Simulation summary

MoCo [P4/mmm] / HSE06 / near-Fermi-level density of states (DOS, window half-width ≈ 0.4 eV) 0.490 states/eV per atom
Ta4GeSi7 [Pmm2] / LDA / near-Fermi-level density of states (DOS, window half-width ≈ 0.4 eV) 0.285 states/eV per atom
C16 RhZr$_2$ / MS-PBEl / near-Fermi-level density of states (DOS, window half-width ≈ 0.4 eV) 1.192 states/eV per atom
CuGe$_2$As$_3$ [Cm] / PBEsol / near-Fermi-level density of states (DOS, window half-width ≈ 0.4 eV) 0.143 states/eV per atom
ZrNbN$_2$ [P4/mmm] / rev-vdW-DF2 / near-Fermi-level density of states (DOS, window half-width ≈ 0.4 eV) 0.445 states/eV per atom
D1a WNi$_4$ / LDA / near-Fermi-level density of states (DOS, window half-width ≈ 0.4 eV) 0.946 states/eV per atom
Pt$_3$Al [R$\bar{3}$m] / HSE06 / near-Fermi-level density of states (DOS, window half-width ≈ 0.4 eV) 0.476 states/eV per atom
W$_5$MoN$_6$ [P$\bar{6}$m2] / rev-vdW-DF2 / near-Fermi-level density of states (DOS, window half-width ≈ 0.4 eV) 0.518 states/eV per atom
AuAl [P4/nmm] / HSE06 / near-Fermi-level density of states (DOS, window half-width ≈ 0.4 eV) 0.232 states/eV per atom
Y$_2$SbSe [C2/m] / PBEsol / near-Fermi-level density of states (DOS, window half-width ≈ 0.4 eV) 0.380 states/eV per atom / maximum phonon frequency at Γ (simulation cell) 195.4 cm-1
Ti$_2$NbAl$_9$ [Fmmm] / rev-vdW-DF2 / near-Fermi-level density of states (DOS, window half-width ≈ 0.4 eV) 0.363 states/eV per atom
CuGaTe$_2$ (copper gallium ditelluride) [Cm] / r²SCAN / near-Fermi-level density of states (DOS, window half-width ≈ 0.4 eV) 0.172 states/eV per atom
CaY2Pt2Au [I4mm] / PBEsol / near-Fermi-level density of states (DOS, window half-width ≈ 0.4 eV) 0.549 states/eV per atom / polycrystalline shear modulus in the Voigt-Reuss-Hill approximation 35.94 GPa / Hill Young's modulus E$_H$ 94.93 GPa / maximum phonon frequency at Γ (simulation cell) 208.7 cm-1 / energy of mixing ΔE$_{mix}$ (reference states: CaY$_2$Au$_3$ and CaY$_2$Pt$_3$, both in space group P4/mmm) 4.967 meV atom⁻¹ / ν$_{VRH}$ 0.321
MgScNi4 [F-43m] / PBEsol / near-Fermi-level density of states (DOS, window half-width ≈ 0.4 eV) 0.838 states/eV per atom
Ga$_6$Sb$_3$SeS$_2$ [C2/m] / HISS / near-Fermi-level density of states (DOS, window half-width ≈ 0.4 eV) 0.289 states/eV per atom
Sn$_4$Pb [I4/m] / LDA (remark: doubtful) / near-Fermi-level density of states (DOS, window half-width ≈ 0.4 eV) 0.463 states/eV per atom